Relaxed structures from a DFT study of Hf on N's site in free-standing monolayer h-BN

They can include metastable forms and reference structures, such as a clean host or a free molecule. Learned potentials proposed many of the starting structures, and made any amorphous part.

A slab (B144HfN143, net moment 1 μB), relaxed in r2SCAN+rVV10:
288
Lattice="29.9931 0 0 -14.9966 25.9748 0 0 0 16" pbc="T T F"
Hf 0 1.324 6.63
B 1.372 2.189 8.206
B 28.621 2.189 8.206
B -14.997 25.971 8.494
N 2.552 1.444 8.638
N 27.441 1.444 8.638
N -1.264 3.602 8.601
N 1.264 3.602 8.601
B 0 4.311 8.668
N -13.739 25.267 8.721
N 13.739 25.267 8.721
B 2.525 0.011 8.758
B 27.469 0.011 8.758
B 2.501 4.32 8.827
B 27.492 4.32 8.828
B 3.775 2.165 8.864
B 26.219 2.165 8.865
N 3.762 3.609 8.885
N 26.231 3.609 8.886
N 0 5.752 8.865
N 14.997 23.102 8.914
B -13.744 23.823 8.883
B 13.744 23.823 8.883
B 5.008 0.003 9.041
B 24.985 0.003 9.041
N 5.014 1.444 9.029
N 24.979 1.444 9.029
B 5.003 4.328 9.03
B 24.99 4.328 9.031
N -2.5 5.761 8.956
N 2.5 5.761 8.955
B -1.247 6.478 8.955
B 1.247 6.478 8.954
N -1.248 7.923 9.05
N 1.248 7.923 9.049
B 14.997 21.658 9.02
N -12.498 23.099 8.992
N 12.498 23.099 8.992
B -11.244 23.817 9.024
B 11.244 23.817 9.023
N -11.24 25.258 8.953
N 11.24 25.258 8.953
B 6.257 2.166 9.119
B 23.736 2.166 9.12
N 6.254 3.608 9.115
N 23.74 3.608 9.117
N 5.001 5.77 9.08
N 24.992 5.77 9.081
B -3.747 6.485 9.053
B 3.747 6.485 9.051
N -3.747 7.929 9.113
N 3.748 7.929 9.111
B -2.496 8.647 9.109
B 0 8.646 9.079
B 2.496 8.647 9.108
N 0 10.091 9.144
B 13.747 19.49 9.133
B 16.246 19.49 9.133
N -11.249 20.932 9.135
N 11.249 20.932 9.134
N 13.748 20.935 9.07
N 16.245 20.935 9.07
B -12.498 21.656 9.067
B 12.498 21.655 9.067
N -9.998 23.094 9.12
N 9.998 23.094 9.12
N -8.744 25.255 9.144
N 8.744 25.255 9.144
B 7.502 0.001 9.205
B 22.491 0.001 9.205
N 7.504 1.443 9.199
N 22.489 1.443 9.2
N 8.75 3.608 9.249
B 7.5 4.329 9.191
B 22.493 4.329 9.193
N 7.499 5.772 9.201
N 22.494 5.772 9.203
B 6.248 6.491 9.159
B 23.745 6.491 9.161
N 6.248 7.934 9.189
N 23.745 7.934 9.192
B -4.996 8.652 9.171
B 4.996 8.652 9.169
B 7.497 8.657 9.235
B 22.496 8.657 9.237
N -4.997 10.096 9.205
N -2.498 10.092 9.163
N 2.498 10.092 9.162
N 4.997 10.096 9.203
B -6.246 10.819 9.24
B -3.747 10.816 9.202
B -1.249 10.814 9.175
B 1.249 10.814 9.175
B 3.747 10.816 9.2
B 6.246 10.819 9.237
N -3.748 12.26 9.236
N -1.249 12.259 9.22
N 1.249 12.259 9.219
N 3.748 12.26 9.234
B -2.498 12.982 9.243
B 0 12.981 9.237
B 2.498 12.982 9.242
N 11.248 16.6 9.239
N 13.747 16.601 9.222
N 16.246 16.601 9.223
N 18.745 16.6 9.24
B -9.998 17.321 9.242
B 9.998 17.321 9.24
B 12.498 17.323 9.212
B 14.997 17.324 9.201
B 17.495 17.323 9.213
N -9.999 18.765 9.218
N 9.999 18.765 9.217
N 12.499 18.767 9.173
N 14.997 18.768 9.153
N 17.495 18.767 9.174
B -11.248 19.488 9.176
B -8.749 19.484 9.234
B 8.749 19.484 9.232
B 11.248 19.488 9.175
N -8.749 20.928 9.214
N 8.749 20.928 9.213
B -7.498 21.647 9.243
B 7.498 21.647 9.242
B -9.998 21.651 9.157
B 9.998 21.651 9.156
N -7.498 23.09 9.23
N 7.498 23.09 9.229
B -8.746 23.813 9.165
B 8.746 23.813 9.165
B 9.999 0 9.3
B 19.994 0 9.301
N 10 1.443 9.298
N 19.993 1.443 9.299
B 8.751 2.165 9.251
B 11.249 2.165 9.327
B 18.744 2.165 9.328
B 21.242 2.165 9.252
N 11.248 3.608 9.324
N 18.745 3.608 9.325
N 21.243 3.608 9.25
B 9.998 4.33 9.289
B 12.497 4.33 9.343
B 17.496 4.33 9.344
B 19.995 4.33 9.291
N 9.998 5.773 9.288
N 12.497 5.774 9.339
N 17.496 5.774 9.34
N 19.995 5.773 9.29
B 8.748 6.494 9.252
B 11.247 6.495 9.315
B 13.747 6.495 9.346
B 16.246 6.495 9.347
B 18.746 6.495 9.317
B 21.245 6.494 9.254
N 8.748 7.937 9.261
N 11.247 7.938 9.313
N 13.747 7.939 9.34
N 16.246 7.939 9.34
N 18.746 7.938 9.315
N 21.246 7.937 9.263
B 9.997 8.659 9.29
B 12.497 8.66 9.325
B 14.997 8.661 9.337
B 17.496 8.66 9.326
B 19.996 8.659 9.292
N 7.497 10.1 9.25
N 9.997 10.102 9.291
N 12.497 10.104 9.317
N 14.997 10.104 9.327
N 17.496 10.104 9.319
N 19.996 10.102 9.293
N 22.496 10.1 9.253
B 8.747 10.823 9.274
B 11.247 10.825 9.302
B 13.747 10.826 9.317
B 16.246 10.826 9.318
B 18.746 10.825 9.304
B 21.246 10.823 9.277
N -6.248 12.263 9.258
N 6.248 12.263 9.256
N 8.748 12.266 9.277
N 11.247 12.268 9.293
N 13.747 12.27 9.302
N 16.246 12.27 9.303
N 18.746 12.269 9.295
N 21.246 12.266 9.28
B -7.497 12.987 9.273
B -4.997 12.984 9.257
B 4.997 12.984 9.255
B 7.497 12.987 9.27
B 9.997 12.989 9.282
B 12.497 12.991 9.29
B 14.997 12.991 9.292
B 17.496 12.991 9.291
B 19.996 12.989 9.285
N -7.498 14.43 9.277
N -4.998 14.428 9.276
N -2.499 14.426 9.273
N 0 14.425 9.271
N 2.499 14.426 9.272
N 4.998 14.428 9.274
N 7.498 14.43 9.275
N 9.998 14.433 9.273
N 12.498 14.435 9.27
N 14.997 14.435 9.269
N 17.496 14.435 9.271
N 19.995 14.433 9.275
B -3.748 15.148 9.284
B -1.249 15.147 9.285
B 1.249 15.147 9.285
B 3.748 15.148 9.283
B -8.748 15.154 9.273
B -6.248 15.151 9.281
B 6.248 15.151 9.278
B 8.748 15.154 9.271
B 11.248 15.156 9.262
B 13.747 15.157 9.255
B 16.246 15.157 9.255
B 18.745 15.156 9.263
N -8.749 16.597 9.264
N -6.249 16.595 9.287
N -3.749 16.592 9.302
N -1.25 16.591 9.31
N 1.25 16.591 9.309
N 3.749 16.592 9.301
N 6.249 16.595 9.284
N 8.749 16.597 9.262
B -7.499 17.318 9.273
B -4.999 17.315 9.299
B -2.499 17.314 9.315
B 0 17.313 9.32
B 2.499 17.314 9.314
B 4.999 17.315 9.297
B 7.499 17.318 9.271
N -7.499 18.761 9.267
N -4.999 18.759 9.305
N -2.5 18.757 9.33
N 0 18.757 9.338
N 2.5 18.757 9.329
N 4.999 18.759 9.304
N 7.499 18.761 9.265
B -6.249 19.481 9.286
B -3.749 19.48 9.323
B -1.25 19.479 9.341
B 1.25 19.479 9.341
B 3.749 19.48 9.321
B 6.249 19.481 9.284
N -6.249 20.925 9.282
N -3.75 20.923 9.329
N 3.75 20.923 9.328
N 6.249 20.925 9.281
B -4.999 21.645 9.307
B -2.499 21.644 9.346
B 2.5 21.644 9.346
B 4.999 21.645 9.306
N -4.999 23.089 9.307
N 4.999 23.089 9.306
B -6.248 23.811 9.268
B -3.749 23.81 9.332
B 3.749 23.81 9.332
B 6.248 23.811 9.268
N -6.247 25.254 9.263
N -3.748 25.253 9.333
N 3.748 25.253 9.334
N 6.247 25.254 9.264
B 12.498 0 9.353
B 14.997 0 9.37
B 17.496 0 9.353
N 12.498 1.443 9.352
N 14.997 1.443 9.37
N 17.495 1.443 9.353
B 13.747 2.165 9.363
B 16.246 2.165 9.363
N 13.747 3.609 9.36
N 16.246 3.608 9.36
B 14.997 4.33 9.36
N 14.997 5.774 9.355
N -1.25 20.922 9.353
N 1.25 20.922 9.352
B 0 21.644 9.359
N -2.499 23.088 9.352
N 0 23.087 9.366
N 2.499 23.088 9.351
B -1.25 23.809 9.363
B 1.25 23.809 9.363
N -1.25 25.253 9.367
N 1.25 25.253 9.367

A slab (B81HfN80, charge -1), relaxed in rev-vdW-DF2:
162
Lattice="22.5838 0 0 -11.2919 19.5581 0 0 0 16" pbc="T T F"
Hf 0.001 1.448 6.641
B 1.296 2.198 8.345
B 21.289 2.196 8.344
B 11.291 19.51 8.345
N 2.517 1.449 8.782
N 20.067 1.449 8.781
N -1.258 3.628 8.781
N 1.259 3.629 8.784
N -10.034 18.827 8.781
N 10.033 18.826 8.784
B 2.5 0.005 8.866
B 20.084 0.005 8.869
B 0 4.336 8.869
B 3.747 2.165 8.982
B 18.837 2.165 8.977
N 3.764 3.622 9.009
N 18.82 3.622 8.998
B -2.493 4.335 8.976
B 2.494 4.336 8.986
N 11.292 16.66 9.006
B -10.039 17.404 8.98
B 10.039 17.404 8.984
B 5.008 0.001 9.137
B 17.576 0.001 9.142
N 5.014 1.448 9.121
N 17.57 1.448 9.119
B 5.006 4.339 9.13
B 17.577 4.339 9.114
N -2.506 5.792 9.116
N 0 5.79 9.07
N 2.506 5.791 9.13
B -1.25 6.509 9.139
B 1.25 6.509 9.147
B 11.292 15.226 9.125
N -8.784 16.665 9.117
N 8.784 16.665 9.129
B -7.534 17.394 9.135
B 7.534 17.394 9.148
N -7.532 18.836 9.065
N 7.532 18.836 9.072
N 7.524 1.448 9.247
N 15.059 1.448 9.244
B 6.262 2.17 9.187
B 16.322 2.17 9.181
N 6.27 3.62 9.186
N 16.314 3.62 9.173
B 7.52 4.342 9.237
B 15.063 4.342 9.223
N 5.015 5.793 9.193
N 15.058 5.794 9.234
N 17.568 5.793 9.171
B -3.755 6.511 9.178
B 3.755 6.511 9.199
B 6.266 6.515 9.245
B 16.318 6.515 9.221
N -3.761 7.965 9.239
N -1.253 7.965 9.23
N 1.253 7.965 9.24
N 11.292 12.317 9.248
B 10.038 13.047 9.241
B 12.546 13.047 9.231
N -7.529 14.491 9.24
N 10.037 14.491 9.189
N 12.546 14.491 9.18
B -8.785 15.224 9.182
B 8.785 15.224 9.197
N -6.275 16.663 9.223
N 6.275 16.664 9.241
N -5.022 18.834 9.226
N 5.022 18.834 9.234
B 7.521 -0.001 9.26
B 10.035 -0.001 9.31
B 12.549 -0.001 9.312
B 15.063 0 9.264
N 10.036 1.448 9.297
N 12.548 1.448 9.296
B 8.777 2.171 9.271
B 11.292 2.171 9.294
B 13.807 2.171 9.267
N 8.78 3.62 9.267
N 11.292 3.621 9.286
N 13.803 3.621 9.258
B 10.035 4.344 9.279
B 12.549 4.344 9.274
N 7.525 5.794 9.254
N 10.036 5.794 9.281
N 12.547 5.794 9.273
B 8.779 6.517 9.276
B 11.292 6.518 9.281
B 13.805 6.517 9.261
N 3.761 7.965 9.264
N 6.271 7.967 9.282
N 8.781 7.968 9.289
N 11.292 7.968 9.284
N 13.802 7.968 9.271
N 16.313 7.967 9.254
B -5.014 8.689 9.262
B -2.506 8.687 9.259
B 0 8.686 9.262
B 2.505 8.686 9.278
B 5.014 8.689 9.291
B 7.524 8.691 9.295
B 10.036 8.693 9.289
B 12.548 8.693 9.278
B 15.059 8.692 9.269
N -5.017 10.141 9.289
N -2.508 10.14 9.302
N 0 10.14 9.313
N 2.508 10.139 9.323
N 5.017 10.14 9.321
N 7.527 10.142 9.308
N 10.037 10.142 9.287
N 12.547 10.142 9.276
N 15.057 10.142 9.279
B -6.272 10.866 9.287
B -3.762 10.864 9.305
B -1.254 10.863 9.321
B 1.254 10.863 9.332
B 3.762 10.864 9.333
B 6.272 10.867 9.319
B 8.782 10.869 9.294
B 11.292 10.87 9.272
B 13.802 10.869 9.273
N -6.273 12.316 9.29
N -3.764 12.314 9.321
N -1.255 12.314 9.344
N 3.764 12.314 9.348
N 6.273 12.316 9.321
N 8.783 12.317 9.28
N 13.801 12.317 9.26
B -7.529 13.045 9.264
B -5.019 13.041 9.304
B -2.509 13.039 9.336
B 5.019 13.041 9.333
B 7.529 13.045 9.29
N -5.019 14.489 9.297
N -2.51 14.488 9.339
N 5.02 14.489 9.324
N 7.529 14.491 9.263
B -6.276 15.218 9.255
B -3.766 15.214 9.313
B -1.255 15.212 9.348
B 3.766 15.214 9.334
B 6.277 15.218 9.279
N -3.765 16.661 9.3
N -1.255 16.661 9.341
N 1.255 16.661 9.347
N 3.765 16.661 9.316
B -5.024 17.388 9.25
B -2.512 17.386 9.316
B 0 17.385 9.34
B 2.512 17.386 9.325
B 5.024 17.388 9.265
N -2.511 18.833 9.302
N 0 18.833 9.327
N 2.511 18.834 9.307
N 1.255 12.314 9.354
B 0 13.038 9.354
B 2.509 13.039 9.355
N 0 14.487 9.359
N 2.51 14.488 9.356
B 1.255 15.212 9.356

A slab (B144HfN143, charge -1), relaxed in r2SCAN+rVV10:
288
Lattice="29.9931 0 0 -14.9966 25.9748 0 0 0 16" pbc="T T F"
Hf 0.003 1.441 6.616
B 1.295 2.19 8.315
B 28.7 2.19 8.313
B 14.998 25.923 8.315
B 27.503 0.005 8.843
N 2.51 1.443 8.761
N 27.485 1.442 8.757
N -1.254 3.615 8.757
N 1.255 3.616 8.758
B 0.001 4.318 8.843
N -13.742 25.245 8.763
N 13.742 25.245 8.758
B 2.49 0.005 8.85
B 3.732 2.156 8.965
B 26.262 2.156 8.96
N 3.75 3.608 8.989
N 26.245 3.607 8.985
B -2.482 4.318 8.959
B 2.484 4.318 8.961
N 14.997 23.089 8.991
B -13.748 23.83 8.967
B 13.748 23.83 8.961
N 11.252 25.255 9.049
B 4.986 0.001 9.138
B 25.007 0.001 9.125
N 4.994 1.442 9.116
N 25 1.442 9.107
B 4.985 4.321 9.119
B 25.009 4.321 9.108
N -2.496 5.768 9.104
N 0 5.767 9.051
N 2.496 5.768 9.108
B -1.244 6.482 9.125
B 1.245 6.482 9.128
B 14.996 21.662 9.119
N -12.499 23.094 9.117
N 12.498 23.093 9.106
B -11.255 23.821 9.138
B 11.255 23.82 9.124
N -11.252 25.256 9.062
N 22.5 1.442 9.245
B 6.235 2.161 9.189
B 23.759 2.161 9.177
N 6.244 3.605 9.185
N 23.749 3.605 9.172
B 7.488 4.324 9.246
B 22.505 4.324 9.227
N 4.995 5.769 9.181
N 22.499 5.77 9.237
N 24.998 5.769 9.167
B -3.739 6.484 9.17
B 3.739 6.484 9.182
B 6.239 6.487 9.243
B 23.754 6.487 9.22
N -3.746 7.933 9.234
N -1.248 7.933 9.22
N 1.248 7.933 9.225
B 13.748 19.493 9.241
B 16.245 19.493 9.243
N 11.249 20.929 9.247
N 13.747 20.929 9.181
N 16.246 20.929 9.184
B -12.501 21.66 9.187
B 12.5 21.659 9.18
N -10 23.092 9.234
N 10 23.092 9.22
B 8.755 23.814 9.249
N -8.753 25.254 9.236
N 8.752 25.254 9.221
B 7.489 0 9.274
B 9.992 -0.001 9.332
B 12.495 -0.001 9.348
B 14.997 -0.001 9.348
B 17.499 -0.001 9.343
B 20.001 -0.001 9.322
B 22.504 0 9.26
N 7.493 1.442 9.259
N 9.994 1.442 9.322
N 12.496 1.442 9.339
N 14.997 1.442 9.338
N 17.498 1.442 9.332
N 19.999 1.442 9.309
B 8.739 2.162 9.291
B 11.242 2.163 9.329
B 13.745 2.163 9.335
B 16.248 2.163 9.331
B 18.751 2.163 9.317
B 21.254 2.162 9.275
N 8.744 3.606 9.286
N 11.245 3.606 9.323
N 13.746 3.607 9.329
N 16.247 3.607 9.323
N 18.748 3.606 9.308
N 21.249 3.606 9.266
B 9.991 4.326 9.307
B 12.494 4.327 9.325
B 14.997 4.327 9.324
B 17.499 4.327 9.314
B 20.002 4.326 9.287
N 7.494 5.77 9.262
N 9.995 5.77 9.308
N 12.496 5.771 9.321
N 14.996 5.771 9.32
N 17.497 5.771 9.31
N 19.998 5.771 9.285
B 8.741 6.49 9.294
B 11.243 6.491 9.316
B 13.745 6.492 9.32
B 16.248 6.492 9.315
B 18.75 6.491 9.299
B 21.252 6.49 9.268
N 3.746 7.933 9.251
N 6.245 7.934 9.282
N 8.745 7.935 9.306
N 11.245 7.936 9.317
N 13.746 7.936 9.318
N 16.247 7.936 9.315
N 18.747 7.936 9.302
N 21.248 7.935 9.279
N 23.748 7.934 9.253
B -4.992 8.652 9.26
B -2.495 8.65 9.252
B 0 8.65 9.251
B 2.495 8.65 9.265
B 4.992 8.652 9.285
B 7.492 8.654 9.305
B 9.993 8.656 9.315
B 12.495 8.657 9.318
B 14.996 8.657 9.317
B 17.498 8.657 9.31
B 20 8.656 9.295
B 22.501 8.654 9.275
N -4.997 10.099 9.291
N -2.498 10.099 9.298
N 0 10.099 9.305
N 2.498 10.099 9.314
N 4.996 10.099 9.319
N 7.496 10.1 9.321
N 9.996 10.101 9.32
N 12.496 10.101 9.318
N 14.996 10.101 9.317
N 17.497 10.101 9.314
N 19.997 10.101 9.303
N 22.497 10.1 9.293
B -6.245 10.82 9.3
B -3.746 10.818 9.306
B -1.248 10.818 9.317
B 1.248 10.818 9.325
B 3.746 10.818 9.329
B 6.244 10.819 9.328
B 8.744 10.821 9.324
B 11.245 10.823 9.319
B 13.746 10.823 9.317
B 16.247 10.823 9.317
B 18.748 10.823 9.311
B 21.248 10.821 9.303
N -6.247 12.265 9.316
N -3.748 12.265 9.329
N -1.249 12.265 9.344
N 6.247 12.265 9.341
N 8.747 12.266 9.329
N 11.246 12.266 9.32
N 13.746 12.267 9.318
N 16.246 12.267 9.318
N 18.746 12.266 9.316
N 21.246 12.266 9.313
B -7.496 12.987 9.319
B -4.997 12.986 9.329
B -2.498 12.985 9.345
B 7.496 12.987 9.337
B 9.996 12.988 9.325
B 12.496 12.989 9.319
B 14.996 12.99 9.317
B 17.497 12.989 9.318
B 19.997 12.988 9.317
N -7.498 14.431 9.328
N -4.998 14.43 9.342
N 7.497 14.431 9.342
N 9.997 14.432 9.328
N 12.497 14.432 9.318
N 14.996 14.433 9.315
N 17.496 14.432 9.317
N 19.996 14.432 9.321
B -8.748 15.154 9.326
B -6.248 15.152 9.339
B 8.747 15.154 9.336
B 11.247 15.156 9.322
B 13.747 15.157 9.313
B 16.246 15.157 9.312
B 18.746 15.156 9.318
N -8.748 16.597 9.329
N -6.248 16.596 9.346
N 8.748 16.597 9.339
N 11.247 16.598 9.319
N 13.747 16.598 9.304
N 16.246 16.598 9.303
N 18.746 16.598 9.314
B -9.999 17.322 9.318
B -7.499 17.319 9.339
B 7.499 17.319 9.349
B 9.998 17.322 9.325
B 12.498 17.324 9.302
B 14.996 17.325 9.29
B 17.495 17.324 9.3
N -9.998 18.763 9.312
N -7.499 18.761 9.341
N 7.499 18.761 9.348
N 9.998 18.763 9.315
N 12.497 18.764 9.279
N 14.996 18.764 9.259
N 17.495 18.764 9.279
B -11.25 19.49 9.283
B -8.75 19.486 9.322
B 8.75 19.486 9.325
B 11.249 19.49 9.281
N -11.249 20.929 9.254
N -8.749 20.927 9.313
N 8.749 20.927 9.309
B -7.502 21.649 9.327
B 7.502 21.649 9.323
B -10.002 21.654 9.269
B 10.002 21.654 9.26
N -7.5 23.09 9.315
N 7.5 23.09 9.305
B -8.755 23.814 9.263
B -6.254 23.812 9.331
B 6.254 23.812 9.323
N -6.252 25.253 9.32
N -3.751 25.253 9.35
N 3.751 25.253 9.344
N 6.252 25.253 9.308
N 1.249 12.265 9.352
N 3.748 12.264 9.351
B 0 12.985 9.357
B 2.498 12.985 9.359
B 4.997 12.985 9.351
N -2.499 14.43 9.359
N 0 14.43 9.37
N 2.499 14.43 9.37
N 4.998 14.43 9.359
B -3.749 15.151 9.355
B -1.25 15.151 9.37
B 1.249 15.151 9.375
B 3.748 15.151 9.368
B 6.248 15.152 9.353
N -3.749 16.595 9.364
N -1.25 16.595 9.378
N 1.25 16.595 9.381
N 3.749 16.595 9.373
N 6.248 16.596 9.358
B -4.999 17.317 9.358
B -2.5 17.316 9.374
B 0 17.316 9.382
B 2.5 17.316 9.379
B 4.999 17.317 9.367
N -4.999 18.76 9.363
N -2.499 18.76 9.378
N 0 18.76 9.384
N 2.499 18.76 9.381
N 4.999 18.76 9.37
B -6.25 19.483 9.352
B -3.75 19.482 9.371
B -1.25 19.481 9.381
B 1.25 19.481 9.382
B 3.75 19.482 9.375
B 6.25 19.483 9.358
N -6.249 20.925 9.35
N -3.749 20.924 9.371
N -1.25 20.924 9.378
N 1.25 20.924 9.379
N 3.75 20.924 9.373
N 6.249 20.925 9.352
B -5.001 21.647 9.359
B -2.501 21.646 9.373
B 0 21.646 9.376
B 2.501 21.646 9.373
B 5.001 21.647 9.359
N -5 23.089 9.354
N -2.5 23.089 9.367
N 0 23.089 9.368
N 2.5 23.089 9.366
N 5 23.089 9.35
B -3.752 23.81 9.358
B -1.251 23.81 9.363
B 1.251 23.81 9.362
B 3.752 23.81 9.354
N -1.25 25.253 9.354
N 1.25 25.253 9.352
